NiPtO2 (space group R-3m) was studied in r2SCAN+U, where its bulk modulus equals 201 GPa.
HfTi₄N₄ (space group C2/m) was studied in r2SCAN meta-GGA, where its bulk modulus equals 233 GPa.
Within r2SCAN+rVV10, ScZr (space group P6̄m2) is found to have a bulk modulus of 76 GPa.
Hf₂N₂S (space group Immm) was studied in r2SCAN meta-GGA, where its bulk modulus equals 144 GPa.
HgTa₂O₆ (space group Pbcn) was studied in r2SCAN+rVV10, where its bulk modulus equals 131 GPa.
Within r2SCAN meta-GGA, LaAsO4 (space group I41/a) is found to have a bulk modulus of 138 GPa.
Within r2SCAN+rVV10, YAlSe₃ (space group P2₁/c) is found to have a bulk modulus of 53 GPa.
Sc₅In₂Pb₂ (space group Cmce) was studied in r2SCAN meta-GGA, where its bulk modulus equals 68 GPa.
Within r2SCAN meta-GGA, HfVMo (space group Imma) is found to have a bulk modulus of 184 GPa.
Within r2SCAN meta-GGA, ScInN2 (space group Pmc21) is found to have a bulk modulus of 142 GPa.
Hf3NbMn8 (space group P3m1) was studied in r2SCAN meta-GGA, where its bulk modulus equals 96 GPa.
Within r2SCAN+rVV10, orthorhombic lanthanum yttrium oxide (space group Pnma) is found to have a bulk modulus of 148 GPa.
Pd₂Cu (space group I4/mmm) was studied in r2SCAN meta-GGA, where its bulk modulus equals 178 GPa.
Within r2SCAN+rVV10, ZnAlPS (space group Pmn21) is found to have a bulk modulus of 84 GPa.
Within r2SCAN meta-GGA, Ti₅MnCo₆ (space group Immm) is found to have a bulk modulus of 163 GPa.
Within r2SCAN+rVV10, Na2ZnSnO4 (space group Pc) is found to have a bulk modulus of 69 GPa.
LiRh₂Si₂ (space group P4/mbm) was studied in DFT (PBEsol), where its bulk modulus equals 181 GPa.
Within r2SCAN meta-GGA, MnSi₃₅C₃₆ (space group P3m1) is found to have a bulk modulus of 225 GPa.
Within r2SCAN meta-GGA, ZrMnRh₂ (space group P4/mmm) is found to have a bulk modulus of 179 GPa.
SrInP (space group Pnma) was studied in r2SCAN meta-GGA, where its bulk modulus equals 46 GPa.
Within r2SCAN meta-GGA, CoBe₃ (space group Fm3̄m) is found to have a bulk modulus of 155 GPa.
Within r2SCAN meta-GGA, Y₁₅MoAu₁₆ (space group Fm3̄m) is found to have a bulk modulus of 94 GPa.
VGa₁₅Bi₈P₈ (space group C2) was studied in r2SCAN+rVV10, where its bulk modulus equals 63 GPa.
Within r2SCAN meta-GGA, Sc2RuTl (space group P4/mmm) is found to have a bulk modulus of 96 GPa.
TiCo5 (space group Cmmm) was studied in r2SCAN meta-GGA, where its bulk modulus equals 194 GPa.
Within r2SCAN meta-GGA, ScTaGe (space group P4/nmm) is found to have a bulk modulus of 127 GPa.
Ba₄Nb₂O₉ (space group P6₃/m) was studied in r2SCAN meta-GGA, where its bulk modulus equals 81 GPa.
Within r2SCAN+U, VMo₃₁O₄₈ (space group R3) is found to have a bulk modulus of 197 GPa.
alpha-strontium cyanamide was studied in r2SCAN meta-GGA, where its bulk modulus equals 57 GPa.
Be4Te3Se (space group I-42m) was studied in r2SCAN+rVV10, where its bulk modulus equals 65 GPa.
Within r2SCAN+rVV10, NaBa2Ta3O9 (space group P-3m1) is found to have a bulk modulus of 205 GPa.
Within r2SCAN meta-GGA, CdIn₂GeAs₄ (space group I4̄) is found to have a bulk modulus of 59 GPa.